Computed values

* Pd6ZnSi(100) surface [I4/mmm], 8.1 Å slab: r²SCAN+rVV10 computed VBM–CBM gap 0.00 eV
* Pt2CuAgBi4 [P2/m]: optB88-vdW near-Fermi-level density of states (DOS, window half-width ≈ 0.4 eV) 0.391 states/eV per atom
* TaW3S3Se5 [Cm]: optB88-vdW near-Fermi-level density of states (DOS, window half-width ≈ 0.4 eV) 0.302 states/eV per atom
* Fe2Pt2Ni5, (100) film, about 12 Å thick (on the ordered crystal's own axes), with Mn for the outermost Ni: HSE06 hybrid DFT computed VBM–CBM gap 0.00 eV
* Li2WO4(IV), (001) surface, 12.5 Å slab: vdW-DF-C09 (remark: doubtful: it includes the strain energy of another functional's geometry) surface energy 0.76 J/m2
* FeCo3Ni [R3m], manganese-for-iron substitution, 1/7 substitution: SevenNet-l3i5 (machine-learned potential) substitution energy 0.41 eV
* Ag4Al(101) surface [I4/m], 10.2 Å slab: BLYP (remark: doubtful) near-Fermi-level density of states (DOS, window half-width ≈ 0.2 eV) 0.347 states/eV per atom
* HfS2 [R-3m], sheet, 1 layer: r²SCAN+rVV10 cleavage energy 0.26 J/m2
* LiBa3SrBi3O12 [R-3m]: r²SCAN0 (remark: doubtful: it includes the strain energy of another functional's geometry) E_mix (ref. LiBa4Bi3O12 and LiSr4Bi3O12, both Im-3m) 1.157 meV/atom
* Cu3SbTe4 [I-42m]: HSE06 hybrid DFT near-Fermi-level density of states (DOS, window half-width ≈ 0.4 eV) 0.182 states/eV per atom
* CaSn2Sb [P4/mmm], neutral antimony-on-tin antisite defect, 32-atom host supercell, chemical potentials taken from the elemental phases: r²SCAN+SOC (remark: doubtful: it includes the strain energy of another functional's geometry) formation energy E_f -0.07 eV
* Cd6Se5Te [Pm], phosphorus-for-selenium substitution (site 3 of 5), 1/10 substitution: r2SCAN meta-GGA (remark: doubtful) net spin magnetization integrated over the cell 0.500 μB, maximum site-projected spin moment 0.107 μB
* Sc5Ir4Pd [P4/mmm]: PET-OMAD-S (machine-learned potential) mean atomic volume 16.5 Å³ per atom
* orthorhombic CuGeO3 [Pmma], Bi substituting for Ge, 12.5% Bi: HLE16 (remark: not the ground state; doubtful: the moment doesn't fit the electron count, so bands are partly filled on this k-mesh) net spin magnetization integrated over the cell 1.646 μB, maximum site-projected spin moment 0.152 μB
* Zr2TiO6(101) surface [P4_2/mnm], 8.5 Å slab: DFT (PBEsol) conduction band minimum below the vacuum level 4.16 eV
* Pt9CuIn2 [P4/mmm]: HSE06 hybrid DFT near-Fermi-level density of states (DOS, window half-width ≈ 0.4 eV) 0.608 states/eV per atom
* Pt3TeS3Se2 [P3m1], Sb substituting for S (site 1 of 3), 1 in 12: GFN1-xTB (tight binding) near-Fermi-level density of states (DOS, window half-width ≈ 0.4 eV) 0.304 states/eV per atom
* NiCu5Al2 [P4/mmm]: r2SCAN meta-GGA a-axis length 3.565 Å, lattice parameter c 7.457 Å
* TaPt [P4/mmm]: WC near-Fermi-level density of states (DOS, window half-width ≈ 0.2 eV) 0.555 states/eV per atom, average Fermi velocity 6.449 10⁵ m/s
* BaSrPtO3 [C2/m], (100) surface, 19.4 Å film: AM05 conduction band minimum below the vacuum level 1.32 eV
* Mn2ZrWO8(100) surface [Cmmm], 9.7 Å slab: r2SCAN meta-GGA (remark: not the ground state) work function φ 5.83 eV
* HfTeSe4 [C2/m], freestanding sheet, N = 3 layers: TASK (remark: doubtful) electron band mass 0.19 m_0
* YZr2N3(001) surface [I4/mmm], 7.0 Å slab: DFT (PBEsol) surface energy 1.76 J/m2
* orthorhombic LaScO3 [Pnma], phosphorus-for-oxygen substitution (4-fold site), 1/24 substitution: r2SCAN meta-GGA net spin magnetization integrated over the cell 1 μB, maximum site-projected spin moment 0.449 μB